PbZnSe2 [P3m1] was studied in optB88-vdW, where its harmonic average of the effective mass of holes over crystal directions equals 0.458 m₀, its elastic constant C11 equals 56.81 GPa, its elastic constant C12 equals 24.18 GPa, its elastic constant C13 equals 19.88 GPa and its elastic constant C33 equals 48.50 GPa.
tetragonal ScSi2NbO8 [I-4m2, tetragonal] (under biaxial strain of -3.6% in the (110) plane) was studied in PBEsol, where its harmonic average of the effective mass of holes over crystal directions equals 2.373 m₀, its ΔE vs. the undeformed cell equals 30.84 meV/atom and its direction-averaged in-plane stress σip (positive for tension) equals -13.42 GPa.
tetragonal CaSrSn2O6 [P4/mmm, tetragonal] was studied in LDA (remark: doubtful), where its harmonic average of the effective mass of holes over crystal directions equals 1.000 m₀.
cubic Ba2ZnMoO6 [Fm-3m, cubic] (under biaxial strain of -0.75% in the (001) plane) was studied in PBEsol (remark: doubtful), where its harmonic average of the effective mass of holes over crystal directions equals 0.785 m₀.
Within PBEsol, LiNbO3-type ZnGeO3 (under biaxial strain of -2% in the (0001) plane) is found to have a harmonic average of the effective mass of holes over crystal directions of 1.949 m₀, a ΔE vs. the undeformed cell of 12.12 meV/atom and a direction-averaged in-plane stress σip (positive for tension) of -9.997 GPa.
monoclinic ZrTiN2O [Cm, monoclinic] was studied in PBEsol, where its harmonic average of the effective mass of holes over crystal directions equals 0.842 m₀.
orthorhombic Ta2S5 [Pbam, orthorhombic] was studied in PBEsol (remark: doubtful), where its harmonic average of the effective mass of holes over crystal directions equals 0.876 m₀.
Ge2SeTe [Pmn21] was studied in r2SCAN+rVV10, where its harmonic average of the effective mass of holes over crystal directions equals 0.213 m₀.
Within PBEsol, body-centered tetragonal ZnO is found to have a harmonic average of the effective mass of holes over crystal directions of 0.374 m₀. In the lab, ZnO (wurtzite, P63mc) shows a hole mass of 0.59 m_e (single value).
Within PBEsol, Y2GeSiO7 [Cm] is found to have a harmonic average of the effective mass of holes over crystal directions of 2.916 m₀, a G_Hill of 51.80 GPa and a VRH Young's modulus of 137.6 GPa.
rhombohedral ordered In0.5Al1.5O3 [R-3, rhombohedral] (R3 ordering, 12% unlike pairs) was studied in PBE, where its harmonic average of the effective mass of holes over crystal directions equals 1.868 m₀.
monoclinic Mg5ZnS6 [C2/m, monoclinic] (+1% axial strain in the [100] direction) was studied in WC, where its harmonic average of the effective mass of holes over crystal directions equals 0.706 m₀, its ΔE vs. the undeformed cell equals 0.692 meV/atom and its longitudinal stress in uniaxial tension (+) or compression (−) equals 1.249 GPa.
orthorhombic ordered W0.5Mo0.5O3 [Cmmm, orthorhombic] was studied in r2SCAN (remark: doubtful), where its harmonic average of the effective mass of holes over crystal directions equals 1.905 m₀.
orthorhombic ordered Sn0.25Si0.75O2 [Cmmm, orthorhombic] was studied in PBEsol, where its harmonic average of the effective mass of holes over crystal directions equals 1.341 m₀.
Within PBEsol, CsKHfF6 [P3m1] (remark: doubtful) is found to have a harmonic average of the effective mass of holes over crystal directions of 8.761 m₀.
Within GLLB-SC, rhombohedral CdZnSi2S6 [R3, rhombohedral] is found to have a harmonic average of the effective mass of holes over crystal directions of 0.653 m₀.
tetragonal ZnSnO2 [P4/nmm, tetragonal] was studied in r2SCAN+D3(BJ), where its harmonic average of the effective mass of holes over crystal directions equals 0.651 m₀.
Within LAK, monoclinic ordered AlP0.375As0.625 [P2, monoclinic] is found to have a harmonic average of the effective mass of holes over crystal directions of 0.331 m₀.
Within PBEsol, LuYO3 [P3m1] (on the lattice of LaYO3) is found to have a harmonic average of the effective mass of holes over crystal directions of 0.890 m₀.
Within r2SCAN, beta-quartz GeO2 [P6222] (remark: doubtful) is found to have a harmonic average of the effective mass of holes over crystal directions of 3.498 m₀.
Within PBEsol+D3(BJ), rhombohedral Ga5AlN6 [R3, rhombohedral] (-1% axial strain in the [0001] direction) is found to have a harmonic average of the effective mass of holes over crystal directions of 0.524 m₀.
monoclinic ordered Ga0.625Al0.375N [Cm, monoclinic] (+1% axial strain in the [001] direction) was studied in PBEsol, where its harmonic average of the effective mass of holes over crystal directions equals 0.580 m₀, its ΔE vs. the undeformed cell equals 0.862 meV/atom and its longitudinal stress in uniaxial tension (+) or compression (−) equals 2.582 GPa.
Within PBE, orthorhombic SiC [Imm2, orthorhombic] is found to have a harmonic average of the effective mass of holes over crystal directions of 0.413 m₀. When SiC (6H, P63mc) is measured, the hole mass is 1 m_e.
Within r2SCAN+rVV10, BaO [P4/nmm] (on the lattice of PbO) (remark: doubtful) is found to have a harmonic average of the effective mass of holes over crystal directions of 1.462 m₀.
Within PBE, cubic perovskite CsCdF3 [Pm-3m, cubic] (+3.6% axial strain in the [001] direction) (remark: doubtful) is found to have a harmonic average of the effective mass of holes over crystal directions of 1.091 m₀.
rhombohedral ordered Si0.5Sn0.5 [R3m, rhombohedral] was studied in PBEsol (remark: doubtful: the gap is so narrow that the bands may be inverted), where its harmonic average of the effective mass of holes over crystal directions equals 0.096 m₀.
Within PBEsol, BaSrHf2O6 [P4/mmm] (+1% biaxial strain in the (100) plane) (remark: doubtful) is found to have a harmonic average of the effective mass of holes over crystal directions of 1.194 m₀.
trigonal GaScBN3 [P3m1, trigonal] (using the GaAlBN3 cell parameters) was studied in PBE (remark: doubtful), where its harmonic average of the effective mass of holes over crystal directions equals 0.773 m₀.
A freestanding sheet of SnPtS2Se2 was studied in PBEsol, where its harmonic average of the effective mass of holes over crystal directions equals 0.497 m₀.
monoclinic WO3 [P2_1/c, monoclinic] (under biaxial strain of +2% in the (001) plane) was studied in PBEsol (remark: doubtful), where its harmonic average of the effective mass of holes over crystal directions equals 1.821 m₀.
orthorhombic RbAu2Br3 [Cmcm, orthorhombic] was studied in PBE (remark: doubtful), where its harmonic average of the effective mass of holes over crystal directions equals 0.959 m₀.
monoclinic In2GeSiO7 [Cm, monoclinic] was studied in PBE (remark: doubtful), where its harmonic average of the effective mass of holes over crystal directions equals 1.669 m₀.